Simulation summary

Crystal, Space group, System, Method, Remark, net magnetic moment μ [Bohr magnetons per atom], observed
Cs2RhF4Cl2, I4/mmm, "(100) surface, 13.8 Å film", r2SCAN, -, 0.1, -
MnAu₂Zn, Fm3̄m, -, optPBE-vdW, -, 1.0, "MnAu2Zn (B2, Pm-3m): saturation moment per atom 1.15 μB"
(001) HfVO₄ surface, Pmmm, 10.0 Å film, LDA, -, 0.2, -
Cr2CoB2, P4/mbm, "(101) surface, 5.2 Å film", PBEsol, doubtful, 0.2, -